Computed values

[GGA-PBE] delafossite copper indium oxide(11-20) slab, film 5.0 angstroms in thickness: surface energy = 0.86 J/m^2
[MACE-MPA-0 (machine-learned potential)] anatase TiO2 (space group I41/amd), (110) surface, 5.3 Å film: surface energy = 0.92 J/m^2; vs experimental value: TiO2 (anatase, I41/amd): mean surface energy 0.7 J/m²
[GGA-PBEsol] rhombohedral silver chromium disulfide(11-20) slab (space group R3m, no. 160), film 5.2 angstroms in thickness: surface energy = 0.77 J/m^2
[GGA-PBEsol] orthorhombic Nb2CN(1 0 0) slab (space group Imm2, no. 44), film 6.0 angstroms in thickness (remark: doubtful: it includes the strain energy of another functional's geometry): surface energy = 3.08 J/m^2
[GGA-PBE] orthorhombic TiSiGe(1 1 0) slab (space group F222, no. 22), film 6.4 angstroms in thickness: surface energy = 1.51 J/m^2
[MEAM (force field)] Pd (space group Fm-3m), (001) surface, 9.8 Å film: surface energy = 1.73 J/m^2; vs experimental value: Pd (fcc, Fm-3m): mean surface energy 2.1 J/m²
[r²SCAN] tetragonal AlRu2Ta(1 1 0) slab (space group P4/mmm, no. 123), film 6.5 angstroms in thickness (remark: doubtful: it includes the strain energy of another functional's geometry): surface energy = 2.64 J/m^2
[DFT-LDA] Heusler MnCo2Si(1 1 0) slab (space group Fm-3m, no. 225), film 3.9 angstroms in thickness (remark: doubtful: it includes the strain energy of another functional's geometry): surface energy = 2.66 J/m^2
[MACE-MPA-0 (machine-learned potential)] orthorhombic Ru2Si(0 0 1) slab (space group Pnma, no. 62), film 7.4 angstroms in thickness: surface energy = 2.33 J/m^2
[revTPSS] Ga4AlSb5 (space group Imm2), (100) surface, 6.5 Å film (remark: doubtful: it includes the strain energy of another functional's geometry): surface energy = 0.54 J/m^2
[GGA-PBE] HfTiO4 (space group P21/m), (010) surface, 3.6 Å film: surface energy = 0.44 J/m^2
[GGA-PBE] HfZrO4 (space group P21/m), (010) surface, 3.6 Å film: surface energy = 0.81 J/m^2
[DFT-LDA] orthorhombic cadmium chloride(0 0 1) slab (space group Pnnm, no. 58), film 3.9 angstroms in thickness (remark: doubtful: it includes the strain energy of another functional's geometry): surface energy = 0.24 J/m^2
[SevenNet-l3i5+D3(BJ) (machine-learned potential)] trigonal AlCuNCl(11-20) slab (space group P3m1, no. 156), film 8.1 angstroms in thickness: surface energy = 1.10 J/m^2
[SevenNet-0 (machine-learned potential)] CoCuSi2 (space group Pmc21), (010) surface, 5.8 Å film: surface energy = 1.40 J/m^2
[MACE-MPA-0 (machine-learned potential)] trigonal NiPdCo(11-20) slab (space group P3m1, no. 156), film 6.5 angstroms in thickness: surface energy = 1.80 J/m^2